HfRbCsCl₄Br₂ (space group I4̄m2, No. 119) by HSE06 (remark: doubtful: the cell and its end members may not have kept one structure) -> energy of mixing from Rb2HfCl4Br2 and Cs2HfCl4Br2 in the I4/mmm structure 1.641 meV/atom